Computed values

[AM05] Nb3Mo (space group Fm-3m, cubic), vanadium atom occupying a Mo lattice site, 1 in 8 (remark: doubtful: it includes the strain energy of another functional's geometry): substitutional energy = 0.40 eV
[SevenNet-l3i5 (machine-learned potential)] Hf2TiV2S10 (space group P-3m1, trigonal), Nb atom occupying a vanadium lattice site (Nb_V), 1 in 6 (remark: doubtful: it includes the strain energy of another functional's geometry): substitutional energy = -0.66 eV